Compound, Theory, Energy per unit interface area [J/m2]
Mg₂Au/3C-SiC(001) metal-semiconductor junction, r2SCAN meta-GGA, 1.90
PdSn₃/Si(001) metal-semiconductor junction, r2SCAN meta-GGA, 0.58
La₂Sb/ZnS(001) metal-semiconductor junction, r2SCAN meta-GGA, -2.00
Lu/BP(001) metal-semiconductor junction, r2SCAN meta-GGA, -0.77